DFT results

HSE06 gives a missing O atom next to Y on the Hf site in HfO2 (hafnium dioxide) (space group Pca21, orthorhombic) (charge +2, spin 1/2, on the O site with 3 Hf at a mean 2.10 Å, about C1 symmetry, nucleus: Hf with 7 O at 2.01 to 2.25 Å, 3.09 Å from the atom with the most spin) (remark: the electron may be partly the host's own; the isotropic part lacks core polarization) a principal ¹⁷⁷Hf hyperfine value (smallest in size) of -6.28 MHz, a principal ¹⁷⁷Hf hyperfine value (middle in size) of -6.50 MHz and a principal ¹⁷⁷Hf hyperfine value (largest in size) of -6.89 MHz.